Calculated properties

Calculations on a Ga atom (neighbours O at 1.85, 1.85, 2.03 and 2.12 Å; H at 1.66 Å; nearest metal In at 3.04 Å; 1.66 Å from the defect) at an O vacancy holding two H (charge +2; as one H on metal and a hydroxyl; the missing O was bonded to 3 In and 1 Ga; nearest metals Ga at 1.8 Å, In at 2.2 Å, In at 2.5 Å, In at 2.8 Å and In at 3.6 Å) in a-InGaZnO (In:Ga:Zn = 10:1:1) with HSE06 on r²SCAN geometries (remark: such values missed their lab check; a learned potential made the glass; includes a lasting rearrangement of the glass) yield a quadrupole coupling C_Q of ⁷¹Ga of 16.3 MHz and a field-gradient asymmetry η of 0.68.